Simulation summary

[r²SCAN+rVV10] Hf4Te9 [R-3m]: exfoliation energy = 23.1 meV/Å², exfoliation energy without the dispersion term = 7.3 meV/Å²
[r²SCAN+rVV10] Zr2O2SeS [P4/nmm]: exfoliation energy = 25.3 meV/Å²
[optB86b-vdW] Nb2GaLiSe4Cl3 [R3]: exfoliation energy = 12.4 meV/Å²
[r²SCAN+rVV10] GaSe [C2/m]: exfoliation energy = 15.1 meV/Å²
[r²SCAN+D3] IrGa2Bi3O9 [P-1]: exfoliation energy = 22.6 meV/Å²
[vdW-DF3-opt2] SnGeSe2 [Pmc21]: exfoliation energy = 33.9 meV/Å²
[r²SCAN+rVV10] GaPdF7 [P-1]: exfoliation energy = 20.3 meV/Å²
[r²SCAN+rVV10] GdSI [Pmmn]: exfoliation energy = 11.6 meV/Å²